First-principles data

| crystal | symmetry | system | functional | result |
|---|---|---|---|---|
| InCu2Bi | Pm, #6 | at 8 GPa | PBEsol | lattice constant a 3.707 Å; lattice constant b 3.898 Å; lattice constant c 5.150 Å; density 10.79 g/cm³; mean distance to the nearest neighbour 2.563 Å; mean distance from the Cu site to its 9 nearest neighbours 2.694 Å |
| Ge2Sn4Se5Te | P3m1, #156 | -1.5% (11-20) biaxial strain | r²SCAN | lattice constant a 4.128 Å; lattice constant c 21.50 Å; density 5.913 g/cm³; mean distance to the nearest neighbour 2.796 Å; shortest distance from Ge to its first shell of neighbours 2.694 Å; longest distance from Ge to its first shell of neighbours 3.102 Å |
| Zn2TiSnO6 | R3, #146 | - | r²SCAN | lattice constant a 5.192 Å; lattice constant c 13.98 Å; density 6.005 g/cm³; mean distance to the nearest neighbour 1.959 Å; mean distance from Zn to its 3 nearest neighbours 2.029 Å |
| VZn2Ga | C2/m, #12 | - | r²SCAN | lattice constant a 5.311 Å; lattice constant b 5.309 Å; lattice constant c 3.883 Å; density 7.626 g/cm³; mean distance to the nearest neighbour 2.655 Å; mean distance from Ga to its 12 nearest neighbours 2.686 Å |
| ordered In0.25Al0.75As | P-43m, #215 | - | r²SCAN | lattice constant a 5.779 Å; density 4.263 g/cm³; mean distance to the nearest neighbour 2.486 Å; shortest distance from Al to its first shell of neighbours 2.469 Å; longest distance from Al to its first shell of neighbours 2.469 Å |
| Cu2SnBr6 | R-3, #148 | at 4 GPa | HSE06+D3 | lattice constant a 6.506 Å; lattice constant c 17.60 Å; density 5.598 g/cm³; mean distance to the nearest neighbour 2.389 Å |
| Sc2In3Ga3N8 | P3m1, #156 | - | HSE06 | lattice constant a 3.397 Å; lattice constant c 21.82 Å; density 5.752 g/cm³; mean distance to the nearest neighbour 2.028 Å |
| NbNiGe | P4/nmm, #129 | - | r²SCAN | lattice constant a 3.623 Å; lattice constant c 6.513 Å; density 8.711 g/cm³; mean distance to the nearest neighbour 2.466 Å; mean distance from Ge to its 4 nearest neighbours 2.366 Å |
| Mg5ZnO6 | P4/mmm, #123 | +3% (001) biaxial strain | r²SCAN | lattice constant a 3.067 Å; lattice constant c 12.38 Å; density 4.032 g/cm³; mean distance to the nearest neighbour 2.059 Å; shortest distance from Zn to its first shell of neighbours 2.085 Å; longest distance from Zn to its first shell of neighbours 2.169 Å |
| TiWRuC | P-6m2 | - | r²SCAN | lattice constant a 2.958 Å; lattice constant c 13.33 Å; density 11.34 g/cm³; mean distance to the nearest neighbour 2.256 Å |
| Cu3CdZn2O6 | P3m1, #156 | - | r²SCAN | lattice constant a 3.236 Å; lattice constant c 16.14 Å; density 6.009 g/cm³; mean distance to the nearest neighbour 1.967 Å |
| CdInAsS | R3m, #160 | +1.5% strain applied along the [0001] axis | HSE06 | lattice constant a 4.237 Å; lattice constant c 21.06 Å; density 5.085 g/cm³; mean distance to the nearest neighbour 2.580 Å; shortest distance from As to its first shell of neighbours 2.605 Å; longest distance from As to its first shell of neighbours 2.648 Å |
| IrAgCu6 | P4/mmm, #123 | - | r²SCAN | lattice constant a 3.697 Å; lattice constant c 7.367 Å; density 11.24 g/cm³; mean distance to the nearest neighbour 2.587 Å |
| ordered In0.5Ga0.5Te | P3m1, #156 | -2.4% (0001) biaxial strain | r2SCAN+D3(BJ) | lattice constant a 4.088 Å; lattice constant c 17.70 Å; density 5.702 g/cm³; mean distance to the nearest neighbour 2.667 Å; shortest distance from Te to its first shell of neighbours 2.673 Å; longest distance from Te to its first shell of neighbours 2.795 Å |
| Pd2AgAu | P2/m | - | r²SCAN | lattice constant a 4.894 Å; lattice constant b 2.832 Å; lattice constant c 4.920 Å; density 13.38 g/cm³; mean distance to the nearest neighbour 2.827 Å; β of the conventional cell 109.6 ° |
| ordered Mg0.5Hg0.5Se | Pmn2_1, #31 | - | HSE06 | lattice constant a 4.304 Å; lattice constant b 8.541 Å; lattice constant c 6.061 Å; density 5.706 g/cm³; mean distance to the nearest neighbour 2.602 Å; mean distance from Se to its 4 nearest neighbours 2.626 Å |